Computed values

- boron nitride in F-43m, arsenic at the boron position, neutral, defect concentration 1 × 10²⁰ cm⁻³: HSE06 (partly with r2SCAN force constants) + T-matrix and Boltzmann transport (remark: the same calculation in r2SCAN missed its lab check; from a small supercell, whose images affect the defect strongly) average phonon-defect scattering rate at 3 THz 1.1 ns⁻¹, average phonon-defect scattering rate at 4 THz 4.8 ns⁻¹, average phonon-defect scattering rate at 6 THz 120 ns⁻¹, average phonon-defect scattering rate at 8 THz 430 ns⁻¹, average phonon-defect scattering rate at 12 THz 230 ns⁻¹, average phonon-defect scattering rate at 16 THz 170 ns⁻¹
- diamond-cubic Ge in Fd-3m, interstitial Si, charge +2, no free-carrier scattering, 1e20 defects/cm³: HSE06 (partly with r2SCAN force constants) + T-matrix and Boltzmann transport (remark: the same calculation in r2SCAN missed its lab check on dopants that give free carriers; from a small supercell, whose images affect the defect strongly) average phonon-defect scattering rate at 0.5 THz 0.0090 ns⁻¹, average phonon-defect scattering rate at 1 THz 0.18 ns⁻¹, average phonon-defect scattering rate at 1.5 THz 2.3 ns⁻¹, average phonon-defect scattering rate at 2 THz 66 ns⁻¹, average phonon-defect scattering rate at 3 THz 44 ns⁻¹, average phonon-defect scattering rate at 4 THz 150 ns⁻¹
- cubic boron arsenide, silicon at the boron position, charge +1, defect conc. 1E20 cm-3, w/o free-carrier scattering: PBEsol (partly with r2SCAN force constants) + T-matrix and Boltzmann transport (remark: the same calculation in r2SCAN missed its lab check on dopants that give free carriers) average phonon-defect scattering rate at 1.5 THz 0.065 ns⁻¹, average phonon-defect scattering rate at 2 THz 0.24 ns⁻¹, average phonon-defect scattering rate at 3 THz 2.3 ns⁻¹, average phonon-defect scattering rate at 4 THz 42 ns⁻¹, average phonon-defect scattering rate at 6 THz 33 ns⁻¹, average phonon-defect scattering rate at 8 THz 11 ns⁻¹
- rutile SnO2 in P42/mnm, Nb on Sn's site, charge +1, no free-carrier scattering, 1e20 defects/cm³: HSE06 (partly with r2SCAN force constants) + T-matrix and Boltzmann transport (remark: the same calculation in r2SCAN missed its lab check on dopants that give free carriers; the defect's scattering is probably a little low; the change in the bonds probably reaches beyond the atoms calculated) average phonon-defect scattering rate at 1.5 THz 0.34 ns⁻¹, average phonon-defect scattering rate at 2 THz 1.8 ns⁻¹, average phonon-defect scattering rate at 3 THz 41 ns⁻¹, average phonon-defect scattering rate at 4 THz 33 ns⁻¹, average phonon-defect scattering rate at 6 THz 27 ns⁻¹, average phonon-defect scattering rate at 8 THz 65 ns⁻¹
- monoclinic gallium oxide, arsenic at the oxygen position, threefold-coordinated O site with two tetrahedral Ga neighbors, -1 charge state, As displaced off-site, free-carrier scattering neglected, defect concentration 1×10²⁰ cm⁻³: HSE06 (partly with r2SCAN force constants) + T-matrix and Boltzmann transport (remark: the same calculation in r2SCAN missed its lab check on dopants that give free carriers; the defect's scattering is probably a little low) average phonon-defect scattering rate at 1.5 THz 12 ns⁻¹, average phonon-defect scattering rate at 2 THz 86 ns⁻¹, average phonon-defect scattering rate at 3 THz 130 ns⁻¹, average phonon-defect scattering rate at 4 THz 140 ns⁻¹, average phonon-defect scattering rate at 6 THz 110 ns⁻¹
- ZnInGaO4 in R3m, Li on Ga's site, ordered model, charge -2, no free-carrier scattering, 1e20 defects/cm³: r2SCAN + T-matrix and Boltzmann transport (remark: this method missed its lab check on dopants that give free carriers; the defect's scattering is probably a little low; the real, disordered material conducts heat much less well) average phonon-defect scattering rate at 0.5 THz 0.047 ns⁻¹, average phonon-defect scattering rate at 1 THz 0.73 ns⁻¹, average phonon-defect scattering rate at 1.5 THz 3.9 ns⁻¹, average phonon-defect scattering rate at 2 THz 29 ns⁻¹, average phonon-defect scattering rate at 3 THz 34 ns⁻¹, average phonon-defect scattering rate at 4 THz 41 ns⁻¹
- wurtzite zinc oxide in P63mc, gold at the zinc position, 1×10²⁰ cm⁻³ defects in the -1 charge state, Au displaced from the lattice site on relaxation, without phonon–carrier scattering: PBEsol (partly with r2SCAN force constants) + T-matrix and Boltzmann transport (remark: the same calculation in r2SCAN missed its lab check on dopants that give free carriers; the defect's scattering is probably a little low) average phonon-defect scattering rate at 1.5 THz 100 ns⁻¹, average phonon-defect scattering rate at 2 THz 110 ns⁻¹, average phonon-defect scattering rate at 3 THz 66 ns⁻¹, average phonon-defect scattering rate at 4 THz 63 ns⁻¹
- zinc-blende GeSi in F-43m, tungsten at the germanium position, 1×10²⁰ neutral defects per cm³, each with 2 unpaired electrons, host modeled as ordered: HSE06 (partly with r2SCAN force constants) + T-matrix and Boltzmann transport (remark: the same calculation in r2SCAN missed its lab check; leaves out scattering by the defect's spin or reorientation; from a small supercell, whose images affect the defect strongly; the real, disordered material conducts heat much less well) average phonon-defect scattering rate at 0.5 THz 0.043 ns⁻¹, average phonon-defect scattering rate at 1 THz 0.85 ns⁻¹, average phonon-defect scattering rate at 1.5 THz 7.5 ns⁻¹, average phonon-defect scattering rate at 2 THz 140 ns⁻¹, average phonon-defect scattering rate at 3 THz 110 ns⁻¹, average phonon-defect scattering rate at 4 THz 67 ns⁻¹
- monoclinic HfO2 in P21/c, vacancy on O's site, fourfold O site, neutral, 1e20 defects/cm³: PBEsol (partly with r2SCAN force constants) + T-matrix and Boltzmann transport (remark: the same calculation in r2SCAN missed its lab check; the host's anharmonic force constants fit less well than usual; a lower structure may have been missed; this charge state may not be the stable one) average phonon-defect scattering rate at 1.5 THz 0.87 ns⁻¹, average phonon-defect scattering rate at 2 THz 3.2 ns⁻¹, average phonon-defect scattering rate at 3 THz 15 ns⁻¹, average phonon-defect scattering rate at 4 THz 21 ns⁻¹, average phonon-defect scattering rate at 6 THz 19 ns⁻¹, average phonon-defect scattering rate at 8 THz 17 ns⁻¹
- c-silicon, substitutional chromium, charge q = 0, 2S = 2, n_def = 1×10²⁰ cm⁻³: r2SCAN + T-matrix and Boltzmann transport (remark: this method missed its lab check; leaves out scattering by the defect's spin or reorientation) average phonon-defect scattering rate at 1 THz 0.17 ns⁻¹, average phonon-defect scattering rate at 1.5 THz 1.0 ns⁻¹, average phonon-defect scattering rate at 2 THz 4.4 ns⁻¹, average phonon-defect scattering rate at 3 THz 260 ns⁻¹, average phonon-defect scattering rate at 4 THz 150 ns⁻¹, average phonon-defect scattering rate at 6 THz 110 ns⁻¹
- zinc-blende AlAs in F-43m, vacancy on Al's site, charge -3, no free-carrier scattering, 1e20 defects/cm³: r2SCAN + T-matrix and Boltzmann transport (remark: this method missed its lab check on dopants that give free carriers; the defect's scattering is probably a little low; the change in the bonds probably reaches beyond the atoms calculated; a lower structure may have been missed; this charge state may not be the stable one) average phonon-defect scattering rate at 0.5 THz 0.060 ns⁻¹, average phonon-defect scattering rate at 1 THz 1.1 ns⁻¹, average phonon-defect scattering rate at 1.5 THz 7.1 ns⁻¹, average phonon-defect scattering rate at 2 THz 35 ns⁻¹, average phonon-defect scattering rate at 3 THz 99 ns⁻¹, average phonon-defect scattering rate at 4 THz 81 ns⁻¹
- 3C-SiC in F-43m, Hf on Si's site, neutral, 1e20 defects/cm³: HSE06 (partly with r2SCAN force constants) + T-matrix and Boltzmann transport (remark: the same calculation in r2SCAN missed its lab check; from a small supercell, whose images affect the defect strongly) average phonon-defect scattering rate at 2 THz 4.5 ns⁻¹, average phonon-defect scattering rate at 3 THz 140 ns⁻¹, average phonon-defect scattering rate at 4 THz 600 ns⁻¹, average phonon-defect scattering rate at 6 THz 89 ns⁻¹, average phonon-defect scattering rate at 8 THz 87 ns⁻¹, average phonon-defect scattering rate at 12 THz 68 ns⁻¹